Simulation summary

SnB2TiO6 in R-3, Zr substituting for Ti, 1 in 4 | HSE (remark: doubtful: the cells may differ in a second way, such as a distortion that only some of them made, so their differences needn't come from the stated change) | a-axis length: 4.973 angstrom | lattice parameter c: 16.80 angstrom | change in cell volume per atom: 6.024 %
trigonal Si$_{2}$Ta in No. 153, Si-site Cu ($\mathrm{Cu_{Si}}$), 1 of 18 replaced | GGA-PBEsol | DOS within ~0.4 eV of E$_{F}$: 0.274 states/eV per atom
Rh7Ga in Fm-3m, Al substituting for Ga, 1 in 4 | PET-OMAD-S (machine-learned potential) | energy of substitution: -0.8 eV
ClEuO$_{3}$Ti, slab model of the (100) surface, about 9 Å thick, with sulfur in place of the outermost oxygen | r²SCAN | net magnetization: 1.0 μB per atom